Computed values

formation of F* and Si* from SiF* on a CoSi2(110) slab whose termination exposes both Co and Si atoms by harmonic transition-state theory on r2SCAN+rVV10//rev-vdW-DF2 (remark: the same calculation in rev-vdW-DF2 missed its lab check on barriers) => log10 kf(200 °C) in s⁻¹ -6.1, log10 kf(300 °C) in s⁻¹ -2.8, log10 kf(400 °C) in s⁻¹ -0.4, log10 of the backward rate constant in site⁻¹ s⁻¹ at 300 °C and unit coverages 3.2
the reaction (CH3)3CNH2* → CH3C(CH2)(CH3)NH2* + H* on Ru(0001) precovered with 1.9 (MeCp) per nm², 1.59 nm² cell by harmonic transition-state theory on r2SCAN+rVV10//rev-vdW-DF2 (remark: the same calculation in rev-vdW-DF2 missed its lab check on clean surfaces' barriers; may be too fast, as any rise to the separated fragments isn't counted) => log10 kf(200 °C) in s⁻¹ 6.3, log10 kf(300 °C) in s⁻¹ 7.3, log10 kf(400 °C) in s⁻¹ 8.1
reaction Al(N(CH3)2)(Me-amd)* → Al(Me-amd)* + N(CH3)2* on Al-terminated NiAl(100), Me-amd: N,N'-dimethylacetamidinate by harmonic transition-state theory on rev-vdW-DF2 (remark: this method missed its lab check on barriers) => log10 kf(200 °C) in s⁻¹ 4.5, log10 kf(300 °C) in s⁻¹ 6.1, log10 kf(400 °C) in s⁻¹ 7.3, log10 of the backward rate constant in site⁻¹ s⁻¹ at 300 °C and unit coverages 3.2
elementary step AlH(CH3)2* → Al(CH3)2* + H* on the Al termination of RuAl(100) at 22.3 nm⁻² Ru precoverage, periodic surface cell of 1.07 square nanometres by harmonic transition-state theory on optB88-vdW//rev-vdW-DF2 (remark: the same calculation in rev-vdW-DF2 missed its lab check on clean surfaces' barriers; a bond is so stretched that an adsorbate may be little more than its pieces; the program warned about an electronic state; an adsorbed state may be short-lived; it may split as it lands; the layer has a lower arrangement that the search missed; the layer is metastable) => log10 kf(200 °C) in s⁻¹ 13.0, log10 kf(300 °C) in s⁻¹ 13.1, log10 kf(400 °C) in s⁻¹ 13.1
formation of Rh(CH2CHCH)(CO)2* and H* from Rh(CH2CHCH2)(CO)2* on the Al/Rh-terminated RhAl(110) slab at an initial coverage of 15.8 Rh* per nm², periodic surface cell of 1.01 square nanometres by harmonic transition-state theory on r2SCAN+rVV10//rev-vdW-DF2 (remark: the same calculation in rev-vdW-DF2 missed its lab check on clean surfaces' barriers; it may split as it lands; may be too fast, as any rise to the separated fragments isn't counted) => log10 kf(200 °C) in s⁻¹ 12.5, log10 kf(300 °C) in s⁻¹ 12.6, log10 kf(400 °C) in s⁻¹ 12.6
the reaction ZrCpCl3* + H* → ZrCl3* + CpH* on Al-terminated D023-ZrAl3(110) by harmonic transition-state theory on optB88-vdW//rev-vdW-DF2 (remark: the same calculation in rev-vdW-DF2 missed its lab check on barriers; only an estimate, as no saddle converged) => log10 of the forward rate constant in site⁻¹ s⁻¹ at 200 °C and unit coverages -7.8, log10 of the forward rate constant in site⁻¹ s⁻¹ at 300 °C and unit coverages -4.3, log10 of the forward rate constant in site⁻¹ s⁻¹ at 400 °C and unit coverages -1.8, log10 of the backward rate constant in site⁻¹ s⁻¹ at 300 °C and unit coverages 2.1
*CoH(PF3)4 → *CoH(PF3)3 + *PF3 on CoSi(100) (Co/Si-terminated, Si precoverage 15.4 nm⁻²), periodic surface cell of 1.56 square nanometres by harmonic transition-state theory on r2SCAN+rVV10//rev-vdW-DF2 (remark: the same calculation in rev-vdW-DF2 missed its lab check on clean surfaces' barriers; the layer is metastable; a lower path, on which other bonds change too, may exist; the slab's lower magnetic state isn't used) => log10 kf(200 °C) in s⁻¹ -4.6, log10 kf(300 °C) in s⁻¹ -1.4, log10 kf(400 °C) in s⁻¹ 0.9, log10 of the backward rate constant in site⁻¹ s⁻¹ at 300 °C and unit coverages -6.3, log10 of the reactive sticking probability at 300 °C -13.1
reaction Cu(hfac)2* → Cu(hfac)* + hfac* on Al-terminated θ-CuAl2(001) precovered with 10.9 H per nm², 1.83 nm² cell, hfac: hexafluoroacetylacetonate by harmonic transition-state theory on r2SCAN+rVV10//rev-vdW-DF2 (remark: the same calculation in rev-vdW-DF2 missed its lab check on clean surfaces' barriers; the surface itself rearranges; the layer rearranges into a higher form than its reference, and a lower one may exist; it may split as it lands; the saddle has no imaginary mode on a rigid slab; may be too fast, as any rise to the separated fragments isn't counted) => log10 kf(200 °C) in s⁻¹ 11.4, log10 kf(300 °C) in s⁻¹ 11.6, log10 kf(400 °C) in s⁻¹ 11.7
elementary step Ir(cyclo[C(CH2CH2)CHCHCHCH])(CHD)* → Ir(CHD)* + cyclo[C(CH2CH2)CHCHCHCH]* over Ir(100), chd: 1,3-cyclohexadiene by harmonic transition-state theory on RPBE//rev-vdW-DF2 (remark: an adsorbate's ring lies on the surface, and has nearly left its metal) => log10 kf(200 °C) in s⁻¹ 4.3, log10 kf(300 °C) in s⁻¹ 5.8, log10 kf(400 °C) in s⁻¹ 6.9
elementary step Cu(CH3C(O)CHC(CH2)O)* -> Cu* + CH3C(O)CHC(CH2)O* over Al/Cu-terminated η2-CuAl(001), axis setting b < c < a by harmonic transition-state theory on r2SCAN+rVV10//rev-vdW-DF2 (remark: the same calculation in rev-vdW-DF2 missed its lab check on barriers) => log10 kf(200 °C) in s⁻¹ 2.7, log10 kf(300 °C) in s⁻¹ 4.5, log10 kf(400 °C) in s⁻¹ 5.7, log10 of the backward rate constant in site⁻¹ s⁻¹ at 300 °C and unit coverages 5.8
Hf(CH2)(CH3)* → Hf(CH3)* + CH2* on the Si-terminated HfSi(210) surface (b < c < a) by harmonic transition-state theory on rev-vdW-DF2 (remark: this method missed its lab check on barriers) => log10 kf(200 °C) in s⁻¹ -0.4, log10 kf(300 °C) in s⁻¹ 1.9, log10 kf(400 °C) in s⁻¹ 3.5, log10 of the backward rate constant in site⁻¹ s⁻¹ at 300 °C and unit coverages 6.0
reaction TiCpCl3* → TiCl3* + (Cp)* on Al-terminated γ-TiAl(110) precovered with 7.3 CH3 per nm², periodic surface cell of 1.37 square nanometres by harmonic transition-state theory on optB88-vdW//rev-vdW-DF2 (remark: the same calculation in rev-vdW-DF2 missed its lab check on clean surfaces' barriers; the surface itself rearranges; the layer rearranges into a lower form than its reference; the saddle has no imaginary mode on a rigid slab; the program warned about an electronic state; counts from the reactant's rearranged layer; a lower path may have been missed; DFT didn't follow the whole path; may be too fast, as any rise to the separated fragments isn't counted) => log10 kf(200 °C) in s⁻¹ -4.2, log10 kf(300 °C) in s⁻¹ -1.0, log10 kf(400 °C) in s⁻¹ 1.1
the reaction Mo(CH2CHCH2)Cp(CO)2* + O* → Mo(cyclo[CCHCHCHCH])(CH2CHCH2)(CO)2* + OH* on Mo(110) precovered with 4.6 O per nm², 1.75 nm² cell by harmonic transition-state theory on r2SCAN+rVV10//rev-vdW-DF2 (remark: the same calculation in rev-vdW-DF2 missed its lab check on clean surfaces' barriers; the barrier may be too high, as the path starts above the reactants' lowest state; may be too fast, as any rise to the separated fragments isn't counted) => log10 of the forward rate constant in site⁻¹ s⁻¹ at 200 °C and unit coverages -9.8, log10 of the forward rate constant in site⁻¹ s⁻¹ at 300 °C and unit coverages -6.0, log10 of the forward rate constant in site⁻¹ s⁻¹ at 400 °C and unit coverages -3.2
reaction ZrCpCl3* → ZrCl3* + (Cp)* on Si-terminated ZrSi2(021) (axes c < a < b) by harmonic transition-state theory on r2SCAN+rVV10//rev-vdW-DF2 (remark: the same calculation in rev-vdW-DF2 missed its lab check on barriers) => log10 kf(200 °C) in s⁻¹ -3.6, log10 kf(300 °C) in s⁻¹ -0.6, log10 kf(400 °C) in s⁻¹ 1.5, log10 of the backward rate constant in site⁻¹ s⁻¹ at 300 °C and unit coverages -1.2, log10 of the reactive sticking probability at 300 °C -5.9
SiCl2CH3* → SiClCH3* + Cl* on the Ni/Si-terminated NiSi(010) surface (lattice parameters b < a < c) by harmonic transition-state theory on RPBE//rev-vdW-DF2 => log10 kf(200 °C) in s⁻¹ 8.6, log10 kf(300 °C) in s⁻¹ 9.3, log10 kf(400 °C) in s⁻¹ 9.8, log10 of the backward rate constant in site⁻¹ s⁻¹ at 300 °C and unit coverages 4.4
reaction Al(Me-amd)Cl* → AlCl* + Me-amd* on Al-terminated Ni2Al3(10-11), Me-amd: N,N'-dimethylacetamidinate by harmonic transition-state theory on rev-vdW-DF2 (remark: this method missed its lab check on barriers) => log10 kf(200 °C) in s⁻¹ 5.4, log10 kf(300 °C) in s⁻¹ 6.9, log10 kf(400 °C) in s⁻¹ 8.0, log10 of the backward rate constant in site⁻¹ s⁻¹ at 300 °C and unit coverages 6.0
reaction Si2H6* + Cl* → SiH3SiH2* + HCl* on Si-terminated IrSi(011) (axes b < a < c) precovered with 8.9 Cl per nm², periodic surface cell of 1.57 square nanometres by harmonic transition-state theory on rev-vdW-DF2 (remark: this method missed its lab check on clean surfaces' barriers) => log10 of the forward rate constant in site⁻¹ s⁻¹ at 200 °C and unit coverages -2.4, log10 of the forward rate constant in site⁻¹ s⁻¹ at 300 °C and unit coverages 0.0, log10 of the forward rate constant in site⁻¹ s⁻¹ at 400 °C and unit coverages 1.7, log10 of the backward rate constant in site⁻¹ s⁻¹ at 300 °C and unit coverages -6.7
reaction HfHCpCl2* → HfCpCl2* + H* on Hf/N-terminated HfN(100) by harmonic transition-state theory on r2SCAN+rVV10//rev-vdW-DF2 (remark: the same calculation in rev-vdW-DF2 missed its lab check on barriers) => log10 kf(200 °C) in s⁻¹ 2.8, log10 kf(300 °C) in s⁻¹ 4.7, log10 kf(400 °C) in s⁻¹ 6.0, log10 of the backward rate constant in site⁻¹ s⁻¹ at 300 °C and unit coverages 9.6
the reaction TiCpCl3* + Si* → TiCpCl2* + SiCl* on Si-terminated TiSi(210) (axes b < c < a) by harmonic transition-state theory on optB88-vdW//rev-vdW-DF2 (remark: the same calculation in rev-vdW-DF2 missed its lab check on barriers; the saddle is only one stage's, and another may be higher; DFT didn't follow the whole path) => log10 of the forward rate constant in site⁻¹ s⁻¹ at 200 °C and unit coverages 5.6, log10 of the forward rate constant in site⁻¹ s⁻¹ at 300 °C and unit coverages 6.7, log10 of the forward rate constant in site⁻¹ s⁻¹ at 400 °C and unit coverages 7.6, log10 of the backward rate constant in site⁻¹ s⁻¹ at 300 °C and unit coverages 5.1
Zn(C2H5)2Cl* + WO2Cl* → WO2(C2H5)Cl* + Zn(C2H5)Cl* on W(110) by harmonic transition-state theory on RPBE//rev-vdW-DF2 (remark: a bond is so stretched that an adsorbate may be little more than its pieces; the barrier may be far too high, as the path may not begin at the reactant's lowest pose; the path may not begin at the reactant's pose; only an estimate, as no saddle converged; a reactant or product has no intact minimum) => log10 of the forward rate constant in site⁻¹ s⁻¹ at 200 °C and unit coverages 7.8, log10 of the forward rate constant in site⁻¹ s⁻¹ at 300 °C and unit coverages 8.6, log10 of the forward rate constant in site⁻¹ s⁻¹ at 400 °C and unit coverages 9.2
splitting of surface-bound PF3 into surface-bound PF2 and one fluorine adatom on the molybdenum/silicon-terminated (110) face of tetragonal MoSi2 by harmonic transition-state theory on RPBE//rev-vdW-DF2 => log10 kf(200 °C) in s⁻¹ 3.5, log10 kf(300 °C) in s⁻¹ 5.0, log10 kf(400 °C) in s⁻¹ 6.2, log10 of the backward rate constant in site⁻¹ s⁻¹ at 300 °C and unit coverages 7.6, log10 of the reactive sticking probability at 300 °C -2.0
reaction Rh(acac)(cod)* → Rh(cod)* + acac* on Rh(111) precovered with 4.5 C2H5 per nm², 1.57 nm² cell, acac: acetylacetonate, cod: 1,5-cyclooctadiene by harmonic transition-state theory on r2SCAN+rVV10//rev-vdW-DF2 (remark: the same calculation in rev-vdW-DF2 missed its lab check on clean surfaces' barriers; the barrier may be too high, as the path starts above the reactants' lowest state; the slab's lower magnetic state isn't used; may be too fast, as any rise to the separated fragments isn't counted) => log10 kf(200 °C) in s⁻¹ 0.2, log10 kf(300 °C) in s⁻¹ 2.0, log10 kf(400 °C) in s⁻¹ 3.2, log₁₀ of the reaction probability per gas-surface collision at 300 °C, without blocking by the layer -7.7
reaction Mo((CH3)3CN)2(N(CH3)2)2* → Mo((CH3)3CN)(N(CH3)2)2* + (CH3)3CN* on Si-terminated Mo3Si(110) by harmonic transition-state theory on rev-vdW-DF2 (remark: this method missed its lab check on barriers; the barrier may be far too high, as the path may not begin at the reactant's lowest pose) => log10 kf(200 °C) in s⁻¹ -2.6, log10 kf(300 °C) in s⁻¹ 0.0, log10 kf(400 °C) in s⁻¹ 1.8
the reaction H2* → 2 H* on Si-terminated MnP-type RhSi(011) (axes b < a < c) precovered with 8.8 Cl per nm², 1.58 nm² cell by harmonic transition-state theory on optB88-vdW//rev-vdW-DF2 (remark: the same calculation in rev-vdW-DF2 missed its lab check on clean surfaces' barriers) => log10 kf(200 °C) in s⁻¹ 12.0, log10 kf(300 °C) in s⁻¹ 12.2, log10 kf(400 °C) in s⁻¹ 12.3, log10 of the backward rate constant in site⁻¹ s⁻¹ at 300 °C and unit coverages 7.6, log₁₀ of the reaction probability per gas-surface collision at 300 °C, without blocking by the layer -2.4
elementary step *CH3CCHCCH2 → *CH3CCHCCH + *H over Sc/Si-terminated ScSi(010) (lattice parameters ordered c < a < b) by harmonic transition-state theory on optB88-vdW//rev-vdW-DF2 (remark: the same calculation in rev-vdW-DF2 missed its lab check on barriers) => log10 kf(200 °C) in s⁻¹ 5.4, log10 kf(300 °C) in s⁻¹ 6.9, log10 kf(400 °C) in s⁻¹ 7.9, log10 of the backward rate constant in site⁻¹ s⁻¹ at 300 °C and unit coverages 5.8
Ti(CH3)Cl* → TiCl* + CH3* on Si/Ti-terminated Ti5Si3(0001) by harmonic transition-state theory on rev-vdW-DF2 (remark: this method missed its lab check on barriers; the program warned about an electronic state) => log10 kf(200 °C) in s⁻¹ 6.4, log10 kf(300 °C) in s⁻¹ 7.5, log10 kf(400 °C) in s⁻¹ 8.2, log10 of the backward rate constant in site⁻¹ s⁻¹ at 300 °C and unit coverages 3.2
reaction Ni(CH2CHCH2)(Cp)* → Ni(CH2CHCH2)* + (Cp)* on Si-terminated NiSi2(111) precovered with 7.8 Cl per nm², periodic surface cell of 1.15 square nanometres by harmonic transition-state theory on r2SCAN+rVV10//rev-vdW-DF2 (remark: the same calculation in rev-vdW-DF2 missed its lab check on clean surfaces' barriers; the surface itself rearranges; the layer rearranges into a higher form than its reference, and a lower one may exist; DFT didn't follow the whole path; may be too fast, as any rise to the separated fragments isn't counted) => log10 kf(200 °C) in s⁻¹ -17.0, log10 kf(300 °C) in s⁻¹ -12.0, log10 kf(400 °C) in s⁻¹ -8.4, log₁₀ of the reaction probability per gas-surface collision at 300 °C, without blocking by the layer -23.0
the reaction Pt(CH3)2(CO)2* → Pt(CH2)(CH3)(CO)2* + H* on Pt(111) by harmonic transition-state theory on RPBE//rev-vdW-DF2 => log10 kf(200 °C) in s⁻¹ 1.3, log10 kf(300 °C) in s⁻¹ 3.3, log10 kf(400 °C) in s⁻¹ 4.7, log10 of the reactive sticking probability at 300 °C -5.8
WOF* → WF* + O* on Si-terminated tetragonal WSi2(112) with 9.6 O/nm² preadsorbed, periodic surface cell of 1.24 square nanometres by harmonic transition-state theory on optB88-vdW//rev-vdW-DF2 (remark: the same calculation in rev-vdW-DF2 missed its lab check on clean surfaces' barriers; the surface itself rearranges; the layer rearranges into a higher form than its reference, and a lower one may exist; the layer has a lower arrangement that the search missed; the barrier may be too high, as the path starts above the reactants' lowest state; the saddle has no imaginary mode on a rigid slab; the search may have missed a lower arrangement of the layer; may include a further rebuilding of the surface; the barrier may be too low, as DFT didn't follow the whole path) => log10 kf(200 °C) in s⁻¹ -9.5, log10 kf(300 °C) in s⁻¹ -5.6, log10 kf(400 °C) in s⁻¹ -2.9